First-principles data

r²SCAN+SOC run on monoclinic NaCSO3Cl3·H2O (P21/c, No. 14) finished: valence-band spin splitting = 0.00 meV, valence-band spin-splitting coefficient α = 0.00 eV Å, CB spin splitting = 0.00 meV, SOC-induced spin-splitting parameter α (conduction band) = 0.00 eV Å
r²SCAN+SOC run on tetragonal CsCdBr2F (P4/mmm, No. 123) finished: valence-band spin splitting = 0.00 meV, valence-band spin-splitting coefficient α = 0.00 eV Å, CB spin splitting = 0.00 meV, SOC-induced spin-splitting parameter α (conduction band) = 0.00 eV Å
r²SCAN+SOC run on triclinic TlIrH2Cl8 (P-1, No. 2) finished: valence-band spin splitting = 0.00 meV, valence-band spin-splitting coefficient α = 0.00 eV Å, CB spin splitting = 0.00 meV, SOC-induced spin-splitting parameter α (conduction band) = 0.00 eV Å
r²SCAN+SOC run on K2Al2O(OH)6 (Aea2) finished: valence-band spin splitting = 0.00 meV, CB spin splitting = 0.00 meV
r²SCAN+SOC run on triclinic C7H9LiO9S (P-1, No. 2) finished: valence-band spin splitting = 0.00 meV, valence-band spin-splitting coefficient α = 0.00 eV Å, CB spin splitting = 0.00 meV, SOC-induced spin-splitting parameter α (conduction band) = 0.00 eV Å
r²SCAN+SOC run on Fr2KTlBr6 (Fm-3m) finished: valence-band spin splitting = 0.00 meV, valence-band spin-splitting coefficient α = 0.00 eV Å, CB spin splitting = 0.00 meV, SOC-induced spin-splitting parameter α (conduction band) = 0.00 eV Å
r²SCAN+SOC run on tetragonal Mg2GeSe4 (I-42m, No. 121) finished: valence-band spin splitting = 24 meV, valence-band spin-splitting coefficient α = 0.27 eV Å, CB spin splitting = 0.00 meV
r²SCAN+SOC run on monoclinic Rb2Mg3F8 (C2/m, No. 12) finished: valence-band spin splitting = 0.00 meV, valence-band spin-splitting coefficient α = 0.00 eV Å, CB spin splitting = 0.00 meV, SOC-induced spin-splitting parameter α (conduction band) = 0.00 eV Å
r²SCAN+SOC run on orthorhombic Cs2PdAs2 (Cmcm, No. 63) finished: valence-band spin splitting = 0.00 meV, valence-band spin-splitting coefficient α = 0.00 eV Å, CB spin splitting = 0.00 meV, SOC-induced spin-splitting parameter α (conduction band) = 0.00 eV Å
r²SCAN+SOC run on monoclinic TlIn(CO3)2 (C2/c, No. 15) finished: valence-band spin splitting = 0.00 meV, valence-band spin-splitting coefficient α = 0.00 eV Å, CB spin splitting = 0.00 meV, SOC-induced spin-splitting parameter α (conduction band) = 0.00 eV Å
r²SCAN+SOC run on trigonal LaMgReO6 (P312, No. 149) finished: valence-band spin splitting = 41 meV, CB spin splitting = 6 meV, SOC-induced spin-splitting parameter α (conduction band) = 0.12 eV Å
r²SCAN+SOC run on orthorhombic C14H18N3OP (Cmc21, No. 36) finished: valence-band spin splitting = 0.00 meV, CB spin splitting = 0.00 meV
r²SCAN+SOC run on hexagonal Ca4Mg3H14 (P-62m, No. 189) finished: valence-band spin splitting = 0.00 meV, CB spin splitting = 0.00 meV
r²SCAN+SOC run on tetragonal Fr2AsBr5 (I4mm, No. 107) finished: valence-band spin splitting = 0.00 meV, CB spin splitting = 5 meV, SOC-induced spin-splitting parameter α (conduction band) = 0.12 eV Å
r²SCAN+SOC run on tetragonal ScPaGe2O8 (I-4m2, No. 119) finished: valence-band spin splitting = 0.00 meV, CB spin splitting = 37 meV
r²SCAN+SOC run on monoclinic BaInSb (Cm, No. 8) finished: valence-band spin splitting = 49 meV, CB spin splitting = 22 meV, SOC-induced spin-splitting parameter α (conduction band) = 0.26 eV Å
r²SCAN+SOC run on rhombohedral HgGeF6 (R-3, No. 148) finished: valence-band spin splitting = 0.00 meV, valence-band spin-splitting coefficient α = 0.00 eV Å, CB spin splitting = 0.00 meV, SOC-induced spin-splitting parameter α (conduction band) = 0.00 eV Å
r²SCAN+SOC run on monoclinic Cs2La2CeO6 (C2/m, No. 12) finished: valence-band spin splitting = 0.00 meV, valence-band spin-splitting coefficient α = 0.00 eV Å, CB spin splitting = 0.00 meV, SOC-induced spin-splitting parameter α (conduction band) = 0.00 eV Å
r²SCAN+SOC run on K2YSbTe4 (P2/m) finished: valence-band spin splitting = 0.00 meV, valence-band spin-splitting coefficient α = 0.00 eV Å, CB spin splitting = 0.00 meV, SOC-induced spin-splitting parameter α (conduction band) = 0.00 eV Å
r²SCAN+SOC run on monoclinic KCuCdS2 (P2/c, No. 13) finished: valence-band spin splitting = 0.00 meV, valence-band spin-splitting coefficient α = 0.00 eV Å, CB spin splitting = 0.00 meV, SOC-induced spin-splitting parameter α (conduction band) = 0.00 eV Å
r²SCAN+SOC run on monoclinic C18H8Cl4O2 (C2/c, No. 15) finished: valence-band spin splitting = 0.00 meV, valence-band spin-splitting coefficient α = 0.00 eV Å, CB spin splitting = 0.00 meV, SOC-induced spin-splitting parameter α (conduction band) = 0.00 eV Å
r²SCAN+SOC run on monoclinic Rb2Zn2O3 (C2/m, No. 12) finished: valence-band spin splitting = 0.00 meV, valence-band spin-splitting coefficient α = 0.00 eV Å, CB spin splitting = 0.00 meV, SOC-induced spin-splitting parameter α (conduction band) = 0.00 eV Å
r²SCAN+SOC run on RbCl2F7 (P-1) finished: valence-band spin splitting = 0.00 meV, valence-band spin-splitting coefficient α = 0.00 eV Å, CB spin splitting = 0.00 meV, SOC-induced spin-splitting parameter α (conduction band) = 0.00 eV Å
r²SCAN+SOC run on KAl2Br7 (P21/c) finished: valence-band spin splitting = 0.00 meV, valence-band spin-splitting coefficient α = 0.00 eV Å, CB spin splitting = 0.00 meV, SOC-induced spin-splitting parameter α (conduction band) = 0.00 eV Å